* antiperovskite Cr$_{3}$PtN, (111) biaxial strain, ε = +2.4%: GGA-PBE density of states within about 0.2 eV of the Fermi level 1.308 states/eV per atom, spin polarisation near the Fermi level 3.93 %, largest spin moment on one atom 0.562 μB, energy relative to the unstrained cell 17.67 meV/atom, mean in-plane stress, positive in tension 10.29 GPa
* In$_{3}$AlP$_{3}$As [#38], same cell size and shape as In$_{3}$AlP$_{3}$Sb: GGA-PBE density of states within about 0.2 eV of the Fermi level 0.525 states/eV per atom
* MnFeCo$_{2}$ [#99], uniaxial strain ∥ [100]: -1%: r²SCAN density of states within about 0.2 eV of the Fermi level 0.772 states/eV per atom, mean Fermi velocity 3.163 10⁵ m/s, spin polarisation near the Fermi level -25.76 %, largest spin moment on one atom 2.903 μB
* PtNi$_{5}$ [#65], uniaxial strain ∥ [001]: -1%: BLYP density of states within about 0.2 eV of the Fermi level 1.612 states/eV per atom, spin polarisation near the Fermi level -76.65 %, largest spin moment on one atom 0.679 μB
* GeSi$_{4}$C$_{4}$Sn [#156], (11$\bar{2}$0) biaxial strain, ε = +0.8%: DFT-LDA density of states within about 0.2 eV of the Fermi level 0.146 states/eV per atom
* Pb$_{3}$Si$_{5}$ [#156], shear strain of +3% between the [11$\bar{2}$0] and [1$\bar{1}$00] directions: DFT-LDA density of states within about 0.2 eV of the Fermi level 0.266 states/eV per atom, energy relative to the unstrained cell 1.664 meV/atom, shear stress 0.818 GPa
* Ti$_{2}$ZrTaSi$_{4}$ [#6]: r2SCAN+rVV10 density of states within about 0.2 eV of the Fermi level 0.432 states/eV per atom
* VNbCN [#160], (0001) biaxial strain, ε = -0.8%: r²SCAN density of states within about 0.2 eV of the Fermi level 0.407 states/eV per atom, mean Fermi velocity 4.783 10⁵ m/s, energy relative to the unstrained cell 2.512 meV/atom, mean in-plane stress, positive in tension -4.955 GPa
* perovskite-type Sc$_{3}$InB: r²SCAN density of states within about 0.2 eV of the Fermi level 0.881 states/eV per atom
* FePtPd$_{3}$Ni$_{3}$ [#115], shear strain of +2.25% between the [001] and [100] directions: LDA (VWN) density of states within about 0.2 eV of the Fermi level 1.327 states/eV per atom, spin polarisation near the Fermi level -63.78 %, largest spin moment on one atom 3.125 μB
* NbCrP$_{8}$ [#5], same cell size and shape as VCrP$_{8}$: GGA-PBEsol density of states within about 0.2 eV of the Fermi level 0.256 states/eV per atom
* ordered Ta$_{0.5}$Nb$_{0.5}$C [#166], (0001) biaxial strain, ε = +2.4%: GGA-PBE density of states within about 0.2 eV of the Fermi level 0.345 states/eV per atom, mean Fermi velocity 7.240 10⁵ m/s, energy relative to the unstrained cell 23.32 meV/atom, mean in-plane stress, positive in tension 13.26 GPa
* MnFeCo$_{3}$Pd$_{3}$ [#47], shear strain of +3% between the [100] and [001] directions: PW91 density of states within about 0.2 eV of the Fermi level 1.131 states/eV per atom, spin polarisation near the Fermi level -16.87 %, largest spin moment on one atom 2.997 μB
* Zr$_{2}$TiSe$_{6}$ [#164]: r²SCAN density of states within about 0.2 eV of the Fermi level 0.369 states/eV per atom
* TiAg [#129], same cell size and shape as TiCu: DFT-LDA density of states within about 0.2 eV of the Fermi level 0.454 states/eV per atom, mean Fermi velocity 4.945 10⁵ m/s
* VS2 [P63/mmc]: DFT-LDA density of states within about 0.2 eV of the Fermi level 0.966 states/eV per atom, largest spin moment on one atom 0.004 μB